First-principles data

## carbon (Fd-3m, No. 227), substitutional indium atom (InC), M$_{tot}$ = 1 μ_B at q = 0, M$_{tot}$ = 0 μ_B at q = -1
DD-r²SCAN results
remark: such values missed their lab check
emission linewidth at 0 K for electron capture by the 0 charge state: 0.30 eV
emission FWHM at 0 K for hole capture in charge state -1: 0.28 eV

## SiO$_{2}$-covered 4H-SiC(11-20), O vacancy (charge 0; 4.4 Å into the amorphous SiO2 from the interface; nearest its centre are Si at 1.3 Å, Si at 1.3 Å and O at 2.0 Å) in a stack
PBEsol on HSE06 geometries results
remark: atoms' shifts narrowly missed their lab check; one small model of the interface
defect-induced Si 2p core-level binding-energy shift without final-state effects, for an individual atom 4.0 Å from the defect centre: 0.04 eV
defect-induced O 1s core-level binding-energy shift without final-state effects, for an individual atom 4.0 Å from the defect centre: -0.01 eV
defect-induced ΔE$_{B}$(O 1s) (initial state, averaged over 2 atoms 4.1 Å from the defect center): -0.04 eV

## clean β2(2×4) reconstruction of InAs(001), reaction H2O(g) → OH* + H* (dissociative adsorption; OH goes to the In atom and H to the As atom) at a threefold atom at the trench's edge and the dimer atom that it bears (bare In and bare As), periodic surface cell, 2.96 nm²
RPBE//r²SCAN+rVV10 results
remark: r2SCAN+rVV10 missed its lab check on barriers
E$_{a}$ from the adsorbed state: 1.29 eV
apparent barrier referenced to separated reactants: 1.00 eV
E$_{a}$,rev: 0.76 eV

## uncovered (111) face of aluminum, C atom (bonded to 3 H and N; one of 8 alike) of intact adsorbed Ti(NMe2)4, coverage = 0.91/nm2
r²SCAN ΔSCF on r²SCAN+rVV10 geometries results
remark: its lab check passed, but had no case like this; partly dissociated, with a bond stretched by over 18%
C 1s binding energy (referenced to the Fermi level, calibrated to one measured line): 285.80 eV

## Ti dissolved interstitially in a-SiCN:H with 39% H, q = +3, midgap Fermi level, mean over the most stable site in each supercell
r2SCAN results
remark: not checked against measurements; the glass is a bond-switching model; the glass settled further in some cells
solution energy relative to bulk Ti: 4.57 eV
E$_{sol}$ (ref. free Ti atom): -0.07 eV

## β-Si$_{3}$N$_{4}$(0001) surface terminated with 6.0 NH$_{2}$ and 6.0 NH per nm², band of the symmetric N-H stretch of NH2 bonded to Hf (2 modes per cell) at the reacting site after the step N-Hf(NH2)(NMe2)2* + NH3 → N-Hf(NH2)2(NMe2)* + HNMe2 (earlier: Hf(NMe2)4 binds at N-H and loses NMe2 as HNMe2, then NH3 replaces the grafted group's NMe2 with NH2, releasing HNMe2), supercell cross-section 1.5 nm²
rev-vdW-DF2 results
remark: not checked against measurements; the product may have lower forms
out-of-plane IR intensity per cell: 1.0 km/mol

## 4H-carborundum, gallium–vacancy complex (GaSi–VC), 4H polytype, charge -1, on the C site with 4 Si at 1.89 Å and the Si site with 4 C at 1.89 to 1.90 Å, atom: C with 3 Si at 1.85 to 1.89 Å and 1 Ga at 2.08 Å, 2.1 Å from the defect
PBEsol ΔSCF on r²SCAN geometries results
remark: such values missed their lab check
C 1s BE shift referenced to the same crystallographic site in the pristine host: -0.62 eV
C 1s core-level binding energy shift relative to the average over C sites in the perfect crystal: -0.59 eV

## I-covered TiN(100) at a coverage of 11.2 I atoms/nm², starting from the clean surface, reaction 1/2 I2(g) → I(surface), 0.71 nm^2 surface supercell
RPBE//r²SCAN+rVV10 results
remark: not checked against measurements; a rebuilt layer, which a real surface needn't reach
coverage-averaged reaction energy, 0 → this coverage: -0.42 eV
coverage-averaged reaction energy, 8.4 nm⁻² → this coverage: 0.04 eV

## wurtzite GaN (P63mc), Fe on Ga's site next to P on N's site, charge -1, Cs symmetry, local vibrational mode: the 3rd highest of 3, in a phonon gap
r2SCAN results
kinetic energy distribution (KED) fraction for the P atom in the defect: 0.72
fraction of the mode's kinetic energy on a Ga atom 2.20 Å from the defect's P atom (larger fraction of 2 such atoms): 0.10
fractional contribution to the mode kinetic energy from a Fe neighbour 2.21 Å away from the P of the defect: 0.09
mode KE fraction on one Ga at 2.20 Å from defect P (lower of 2 values): 0.06
angle of the mode eigenvector to the crystallographic c axis at the defect's phosphorus atom: 26 deg

## O adatoms on Al-terminated D023-ZrAl$_{3}$(110), cell cross-section 1.47 nm^2
rev-vdW-DF2 results
remark: the surface itself rearranges; at best metastable in rev-vdW-DF2; lies above a mixture of thinner and denser layers in rev-vdW-DF2
φ (coverage 10.2 nm⁻²): 4.98 eV
mean Bader charge per adsorbate at 10.2 per nm²: -1.67 e
φ (coverage 14.3 nm⁻²): 4.92 eV
mean Bader charge per adsorbate at 14.3 per nm²: -1.65 e

## GeO$_{2}$ in the amorphous state, one H2O molecule, static geometry at the minimum-energy site of one simulation cell, centre 2.51 Å from the closest atom of the guest-free glass, closest contact H···O = 1.62 Å
r²SCAN+rVV10 results
remark: a learned potential made the glass
maximum guest harmonic frequency in the frozen-host approximation: 3770 1/cm
2nd highest harmonic frequency of the guest (host atoms fixed): 3140 1/cm
3rd highest harmonic frequency from the guest-only partial Hessian: 1610 1/cm
4th highest harmonic frequency from the guest-only partial Hessian: 840 1/cm
5th highest harmonic frequency from the guest-only partial Hessian: 710 1/cm
6th highest harmonic frequency from the guest-only partial Hessian: 420 1/cm

## a-InGaZnO$_{4}$ at a surface coverage of 6.9 OH/nm², reaction O-H* + GaMe3 → O-GaMe2* + CH4 (first ligand exchange), slab area 1.16 nm² per cell
RPBE//r²SCAN+rVV10 results
remark: not checked against measurements; one patch of a glass that a learned potential made
energy of adsorption of the unreacted species (exothermic taken as negative): -0.23 eV
ΔE$_{rxn}$ (separated reactants → separated products): -1.40 eV
energy change on going from infinitely separated reactants to surface-bound products, before any desorb: -1.24 eV
gaseous product desorption energy: -0.15 eV

## V-doped SiGe (F-43m, 3.7×10²⁰ cm⁻³, 1.56% of Si sites substituted), atomically ordered alloy, neutral dopants on a regular lattice, r2SCAN cell of the dopant-free crystal, SOC off
r2SCAN results
remark: the same calculation in HSE06 missed its lab check
hole optical mass from rigid-band filling of the pure host to the same carrier concentration: 0.298 m_e
unscreened plasma energy of the undoped host in the rigid-band approximation at the same hole concentration: 1.30 eV

## Ga on Ni's site in amorphous Ni50Zr50, mean over sites
RPBE on r²SCAN geometries results
remark: not checked against measurements; a learned potential made the glass; only 2 sites gave a value; sites were chosen for an easy hop of the host's atom
solute–vacancy binding energy for an adjacent Ni vacancy (positive = attraction): 0.07 eV
migration barrier into a neighboring Ni vacancy: 0.40 eV

## first intermediate in the aqueous cleavage of the Si-N bond of Si(NHSiH3)(NH2)2-NH2 (a cluster model of silicon nitride) by HO2⁻ (keeping its O-O bond), 3 further explicit waters, etchant at 1 mol/L, associative path; at this point: adduct
ωB97M-V/SMD//B3LYP-D4 results
Wiberg bond order between the central Si and the leaving N: 0.61
IAO net charge q(Si) of the central atom: 1.69 e
leaving-nitrogen IAO charge: -1.00 e
Si-O WBO (newly formed bond): 0.41

## AlN(10-10) with one NH$_{2}$ on each surface Al atom and one H on each surface N atom, surface N atom (bonded to 2 H and Al, and to Ti of the adsorbate; 0.1 Å above the adsorbate-free surface's top heavy atom; one of 2 alike) beside intact adsorbed TiCl4, coverage = 1.08/nm2
HSE06 ΔSCF on r²SCAN+rVV10 geometries results
remark: its lab check passed, but had no case like this
N 1s BE (vs. E$_{vac}$ of the adsorbate-free surface, one-point calibration to experiment): 402.57 eV
N 1s binding energy shift relative to the substrate peak: 1.64 eV

## SiH2CH3 adsorbed on Si-terminated tetragonal WSi2(112) precovered with 8.0 Cl per nm², 1.24 nm² cell
RPBE//rev-vdW-DF2 results
remark: the same calculation in rev-vdW-DF2 missed its lab check on clean surfaces; the surface itself rearranges; the layer rearranges into a higher form than its reference, and a lower one may exist; an adsorbed state may be short-lived; the layer has a lower arrangement that the search missed; may include a further rebuilding of the surface
adsorption energy difference from the bare surface (positive if weaker): 1.35 eV

## (010)-oriented β-Ga$_{2}$O$_{3}$ with a hydroxylated surface, 5.8 terminal and 5.8 bridge-bonded OH per nm², reaction OH* + NH3 → NH2* + H2O (surface group's replacement), periodic surface cell, 1.37 nm²
RPBE//r²SCAN+rVV10 results
remark: not checked against measurements
precursor-state adsorption energy before reaction (negative = bound): -0.42 eV
ΔE$_{rxn}$ from the separated reactants to the separated products: 0.31 eV
reaction energy excluding product desorption (separated reactants to adsorbed products): 0.17 eV
product desorption energy: 0.14 eV

## hydroxylated α-Al2O3(0001), with 15.3 bridging OH per nm², band of the Al-O stretch of O bonded to two Al and Hf (mixed with the bend of CH bonded to two C; one mode per cell) at the reacting site after the step O-H* + Hf(MeCp)2Me(OMe) → O-Hf(MeCp)2(OMe)* + CH4, 1.4 nm² cell
PBEsol results
remark: such values missed their lab check in r2SCAN+rVV10; the product may have lower forms
harmonic vibrational frequency: 724 1/cm

## clean monoclinic HfO$_{2}$(-111), reaction GaMe3 → GaMe2* + Me* (dissociative adsorption), slab area 1.31 nm² per cell
r²SCAN+rVV10 results
remark: this method missed its lab check on barriers; the saddle may be that of another motion
activation energy E$_{a}$ measured from the adsorbed state: 0.46 eV
E(TS) − E(separated reactants): -1.17 eV
E$_{a}$,rev: 0.11 eV

## elemental silicon, bismuth–silicon complex (Bi$_\text{Si}$–Si$_\text{i}$), M$_{tot}$ = 0 μ_B at q = +3, M$_{tot}$ = 1 μ_B at q = +2
HSE06 results
remark: one charge is never the lowest (negative U); the pair isn't bound at some charges; the carrier changes its orbital on the way; such barriers missed their lab check, and real ones can be far lower
Marcus-theory energy barrier to electron capture, initial charge +3: 0.32 eV
classical hole capture barrier at charge +2 from the configuration coordinate diagram: 0.00 eV
Marcus barrier for hole capture in charge state +2: 0.01 eV

## initial complex formed between MoCl$_{4}$F and HF in the gas phase before protolytic cleavage to MoCl$_{3}$F$_{2}$ and HCl, in the doublet electronic state
ωB97X-D3(BJ) results
ΔS with respect to the free reactants at 298 K and 1 bar: -118.7 J/(mol K)
Hirshfeld partial charge summed over the first reactant's atoms: -0.10 e
spin density summed over the first reactant's atoms: 0.99

## amorphous In-Ga-Zn oxide (In:Ga:Zn = 1:1:2), O atom (neighbours Ga at 1.84 Å (which has 4 O), Zn at 1.89 Å (4 O), In at 2.12 Å (5 O); 2.64 Å from the defect) at interstitial H (charge -1; as H on metal; nearest metals Zn at 1.7 Å, In at 2.0 Å, In at 2.8 Å, Zn at 3.1 Å and Ga at 3.4 Å)
r2SCAN results
remark: such values missed their lab check; a learned potential made the glass; usually not the lowest form at this charge
C_Q(¹⁷O): 5.54 MHz
EFG asymmetry parameter η: 0.53

## rhombohedral lanthanum aluminum oxide (R-3c, No. 167), magnesium–nitrogen complex (MgAl–NO), charge +2, C1 symmetry, local vibrational mode: the highest of 2 found about its light atoms
PBEsol at r²SCAN's lattice results
remark: its lab check passed, but had no case like this
harmonic frequency: 895 1/cm